| crystal | case | method | Si-H distance at the transition state (a bond that the reaction forms) [Å] | scissile Si–Ge bond length in the transition structure [Å] | ν$_{imag}$(TS) (lower bound) [cm-1] |
|---|---|---|---|---|---|
| Ge(111), with one H on each top Ge atom | etch step (*Ge)SiI3 + H(g) → *Ge• + SiHI3(g) (H• breaking the last Si-Ge back bond, from the Si side), 1.25 nm² cell | r²SCAN+rVV10 | 1.50 | 2.77 | 236 |